According to DFT (r2SCAN), Ac₂PdHg intermetallic (Amm2) has a heat of formation of -0.65 eV atom⁻¹.

According to an optimally tuned hybrid (PBE-based), W₂Si₃O₁₂ (C2/c) has a SR exact-exchange weight from optimal tuning of 24.3 % and a spatial spread of the Wannier orbital on which the hybrid functional is tuned of 1.06 Å².

According to DFT (r2SCAN), manganese iron sulfide (Mn₇Fe₂S₈) (R3̄m) has a mean atomic volume of 19.1 Å3/atom.

According to DFT (r2SCAN), GaRbCs₂OS₂ (P2₁/c) has a mass density of 3.78 g/cm3, a formation energy ΔE_cp relative to the most competing phases of 8 meV per atom and a cohesive energy per atom of 3.46 eV atom⁻¹.

At the DFT (r2SCAN) level, Cu₄InSn intermetallic (F4̄3m) shows a heat of formation of 0.04 eV atom⁻¹.

According to DFT (r2SCAN), copper lead germanide (Cu₄Pb₃Ge) (I4/mmm) has a compression modulus of 59 GPa.

According to DFT (r2SCAN), indium chromium oxide (InCrO₃) (R3̄) has a mean atomic volume of 11.2 Å3/atom.

According to DFT (r2SCAN), lithium lanthanum vanadium oxide (LiLa₂VO₆) (C2) has a mass density of 5.10 g/cm3, a formation energy ΔE_cp relative to the most competing phases of 39 meV per atom and a cohesive energy per atom of 6.33 eV atom⁻¹.

At the DFT (r2SCAN) level, AlBe₂LiGe₄S₈Cl₈ (Cc) shows a mass density of 2.42 g/cm3, a formation energy ΔE_cp relative to the most competing phases of 20 meV per atom and a cohesive energy per atom of 3.67 eV atom⁻¹.

According to HSE06+D3, SrLi₂SiTe₄ (I4̄2m) has a magnetization M of 0.00 μB per atom.

According to DFT (r2SCAN), TiAuGa (F-43m) has a mean atomic volume of 18.4 Å3/atom.

At the hybrid DFT (HSE06) level, indium gallium nitride (InGa₃N₄) (P6₃mc) shows a heat of formation of -0.37 eV atom⁻¹.

At the DFT (r2SCAN) level, Co₈Ir intermetallic (I4/mmm) shows a mean atomic volume of 11.4 Å3/atom.

At the DFT (r2SCAN) level, thallium radium selenide (Tl₄RaSe₇) (Pmn2₁) shows a mean atomic volume of 31.9 Å3/atom.

According to r2SCAN+rVV10, SnGe2Te3 (P3m1) (temperature: 300) has a lattice thermal conductivity κ_L in the c direction at 300 K from the phonon BTE with the r2SCAN functional of 1.29 W/m-K.

According to perturbation theory (r2SCAN), pyrite-type CdSe₂ has a high-frequency dielectric constant used as input to AMSET of 8.9.

At the r2SCAN+rVV10 level, TlAs₂O₆ (P3̄1m) shows a magnetization M of 0.00 μB per atom.

At the DFT (r2SCAN) level, In₂GeTe₃(010) surface (Imm2) shows a workfunction of 4.08 eV.

According to DFT (r2SCAN), MgZn7O8 (Cm) has a mass density of 5.36 g/cm3, a formation energy ΔE_cp relative to the most competing phases of 12 meV per atom and a cohesive energy per atom of 3.96 eV atom⁻¹.

At the r2SCAN+U, with HSE06's ε∞ level, lanthanum iron fluoride (LaFeF₆) (R3̄) shows a max. Gamma-point phonon frequency (incl. LO/TO splitting) of 591 1/cm and a zero-frequency birefringence of 0.24.

According to DFT (r2SCAN), the (100) surface of NbFeSb (F-43m) (no spin) has a surface formation energy of 2.41 J/m^2.

According to Eliashberg theory (on r2SCAN's linear response, with PBEsol's spin-orbit correction), ScHf2Ta4Nb8 (I4/m) (spin-orbit: if heavy) has a ξ_0 (clean limit) of 9 nm, a superconducting gap variation across the Fermi surface (r2SCAN, SOC-corrected where applicable) of 23 % and a λ⟨ω²⟩ (r2SCAN, with any SOC correction) of 296 meV².

According to r2SCAN+rVV10, Rb₃As₉P₂ (Pbcn) has a heat of formation of -0.34 eV atom⁻¹.

According to DFT (r2SCAN), InSbTe₃ (R3m) has a magnetization M of 0.00 μB per atom.